Compound, Space group, Theory, Result
CdSnCl6, R-3, SevenNet-l3i5 (machine-learned potential), shear modulus (VRH average) 11.99 GPa; E_VRH 30.63 GPa; elastic stiffness c11 36.59 GPa; elastic stiffness c12 12.29 GPa; elastic stiffness c13 16.64 GPa; elastic stiffness c33 44.65 GPa
In2Ga2AsSb3, P3m1, PET-MAD-S 1.6 (machine-learned potential), shear modulus (VRH average) 24.56 GPa; E_VRH 62.83 GPa; elastic stiffness c11 80.04 GPa; elastic stiffness c12 31.85 GPa; elastic stiffness c13 25.38 GPa; elastic stiffness c33 102.2 GPa
Ba3CuAg2O6, C2/m, MACE-MPA-0 (machine-learned potential), shear modulus (VRH average) 43.36 GPa; E_VRH 110.3 GPa; highest Gamma-point phonon wavenumber of the calculated cell 414.1 cm^-1; ΔH_mix relative to BaCuO2 (P4/mmm) and BaAgO2 (P4/mmm) -11.53 meV atom⁻¹; Poisson's ratio (Voigt–Reuss–Hill average) 0.272; v_L (polycrystal) 4.643 km s⁻¹
GaAl2SbAs2, Imm2, PET-OMAD-S (machine-learned potential), shear modulus (VRH average) 34.37 GPa; E_VRH 86.57 GPa; Poisson's ratio (Voigt–Reuss–Hill average) 0.259; empirical Vickers hardness estimate 5.191 GPa; v_L (polycrystal) 4.886 km s⁻¹; transverse acoustic velocity v_T in polycrystalline form 2.785 km s⁻¹
CaPtGe, P63/mmc, MACE-MPA-0 (machine-learned potential), shear modulus (VRH average) 29.06 GPa; E_VRH 75.87 GPa; elastic stiffness c11 161.1 GPa; elastic stiffness c12 85.09 GPa; elastic stiffness c13 55.62 GPa; elastic stiffness c33 46.66 GPa
Ba2Zn3Al, Cm, PET-MAD-S 1.6 (machine-learned potential), shear modulus (VRH average) 11.95 GPa; E_VRH 31.51 GPa; Poisson's ratio (Voigt–Reuss–Hill average) 0.318; v_L (polycrystal) 2.970 km s⁻¹; transverse acoustic velocity v_T in polycrystalline form 1.535 km s⁻¹; θ_D from elastic constants 170.2 K
Sc3InY2N6, Pmmm, PET-MAD-S 1.6 (machine-learned potential), shear modulus (VRH average) 122.9 GPa; E_VRH 298.6 GPa; Poisson's ratio (Voigt–Reuss–Hill average) 0.214; v_L (polycrystal) 7.799 km s⁻¹; transverse acoustic velocity v_T in polycrystalline form 4.703 km s⁻¹; θ_D from elastic constants 663.0 K
SrMgNiGa, R3m, MACE-MPA-0 (machine-learned potential), shear modulus (VRH average) 18.61 GPa; E_VRH 47.89 GPa; elastic stiffness c11 79.87 GPa; elastic stiffness c12 30.91 GPa; elastic stiffness c13 25.21 GPa; elastic stiffness c33 38.75 GPa